Computed values

* monoclinic GeNiPdSi (space group Pm, #6): r²SCAN near-Fermi-level density of states (DOS, window half-width ≈ 0.2 eV) 0.286 states/eV per atom
* PdNb2S6, sheet, -1% biaxial strain in its plane: GGA-PBEsol near-Fermi-level density of states (DOS, window half-width ≈ 0.2 eV) 0.160 states/eV per atom, elastic strain energy 2.807 meV/atom, mean in-plane 2D stress (positive = tensile) -1.186 N/m